First-principles data

According to PBEsol+DMFT, Ca2CoPtN (calcium cobalt platinum nitride) [P4/mmm, no. 123] has a largest long-lived d-shell local moment in the paramagnetic state of 1.485 μB and a maximum equal-time d-shell moment of 1.882 μB. At the PBEsol+DMFT level, CrFe3PtNi intermetallic [Pmm2, no. 25] (at 2.5 GPa) shows a largest long-lived d-shell local moment in the paramagnetic state of 1.921 μB and a maximum equal-time d-shell moment of 2.441 μB.